- HfZr2Zn3Al6 in C2/m, no. 12: PET-MAD-S 1.6 (machine-learned potential) VRH shear modulus G 71.12 GPa, Hill Young's modulus EH 172.9 GPa, highest Γ-point phonon frequency of the simulation cell 352.9 1/cm, alloy formation enthalpy from the P4/mmm parent compounds HfZnAl2 and ZrZnAl2 -1.668 meV/atom, Hill-averaged Poisson ratio 0.215, longitudinal sound speed in the polycrystalline material 5.706 km s⁻¹
- InGa2Sb3 in Cmc21, no. 36: PET-MAD-S 1.6 (machine-learned potential) VRH shear modulus G 26.04 GPa, Hill Young's modulus EH 65.61 GPa, Hill-averaged Poisson ratio 0.260, empirically estimated Vickers hardness 3.932 GPa, longitudinal sound speed in the polycrystalline material 3.801 km s⁻¹, vt (polycrystal) 2.165 km s⁻¹
- Li4Al4SiGe3 in P-43m, no. 215: PET-OMAD-S (machine-learned potential) VRH shear modulus G 45.60 GPa, Hill Young's modulus EH 108.7 GPa, highest Γ-point phonon frequency of the simulation cell 398.0 1/cm, alloy formation enthalpy from the F-43m parent compounds LiAlGe and LiAlSi -0.124 meV/atom, Hill-averaged Poisson ratio 0.192, longitudinal sound speed in the polycrystalline material 6.290 km s⁻¹
- Pd2Cd5Ag in Cmmm, no. 65: PET-OMat-S (machine-learned potential) (remark: doubtful: it relaxed to a cell whose proportions differ from the given one's by over 8%) VRH shear modulus G 19.08 GPa, Hill Young's modulus EH 53.01 GPa, Hill-averaged Poisson ratio 0.389, longitudinal sound speed in the polycrystalline material 3.296 km s⁻¹, vt (polycrystal) 1.403 km s⁻¹, Debye temperature from elastic constants 177.2 K
- Cs4Mg2Zn2As3P in Fmm2: PET-MAD-S 1.6 (machine-learned potential) VRH shear modulus G 18.65 GPa, Hill Young's modulus EH 44.46 GPa, Hill-averaged Poisson ratio 0.192, longitudinal sound speed in the polycrystalline material 3.263 km s⁻¹, vt (polycrystal) 2.014 km s⁻¹, Debye temperature from elastic constants 215.1 K
- YRu2Zn2C in P4/mmm: SevenNet-0 (machine-learned potential) VRH shear modulus G 44.42 GPa, Hill Young's modulus EH 121.0 GPa, stiffness matrix element C11 270.0 GPa, stiffness matrix element C12 121.7 GPa, stiffness matrix element C13 91.22 GPa, stiffness matrix element C33 196.2 GPa
- Al2NP in P-4m2: DFT-PBEsol VRH shear modulus G 58.61 GPa, Hill Young's modulus EH 151.9 GPa, stiffness matrix element C11 195.3 GPa, stiffness matrix element C12 80.05 GPa, stiffness matrix element C13 102.4 GPa, stiffness matrix element C33 158.9 GPa
- InBAl6N8 in P3m1, no. 156: PET-MAD-S 1.6 (machine-learned potential) VRH shear modulus G 76.51 GPa, Hill Young's modulus EH 202.8 GPa, stiffness matrix element C11 278.2 GPa, stiffness matrix element C12 174.2 GPa, stiffness matrix element C13 109.2 GPa, stiffness matrix element C33 402.8 GPa
- Pt4Ag6LiAu in I4/mmm: DFT-r2SCAN VRH shear modulus G 40.89 GPa, Hill Young's modulus EH 111.6 GPa, stiffness matrix element C11 174.3 GPa, stiffness matrix element C12 131.1 GPa, stiffness matrix element C13 116.0 GPa, stiffness matrix element C33 168.9 GPa
- GaGeO3 in P-31m, no. 162: PET-OMat-S (machine-learned potential) VRH shear modulus G 48.53 GPa, Hill Young's modulus EH 127.1 GPa, stiffness matrix element C11 258.3 GPa, stiffness matrix element C12 89.40 GPa, stiffness matrix element C13 54.17 GPa, stiffness matrix element C33 144.5 GPa
- LaAuPdGe2 in I-4m2, no. 119: MACE-MPA-0 (machine-learned potential) VRH shear modulus G 31.93 GPa, Hill Young's modulus EH 85.67 GPa, stiffness matrix element C11 134.5 GPa, stiffness matrix element C12 48.35 GPa, stiffness matrix element C13 81.00 GPa, stiffness matrix element C33 128.0 GPa
- FrScO2 in P63/mmc, no. 194: PET-MAD-S 1.6 (machine-learned potential) VRH shear modulus G 44.47 GPa, Hill Young's modulus EH 118.1 GPa, stiffness matrix element C11 206.9 GPa, stiffness matrix element C12 84.25 GPa, stiffness matrix element C13 48.37 GPa, stiffness matrix element C33 257.3 GPa